Simulation summary

Measurements on As (grey amorphous) find a band gap of 1.2 eV (300 K).
Q: What does PBE+D3 give for simple cubic arsenic?
A: The calculated band gap is 0.00 eV.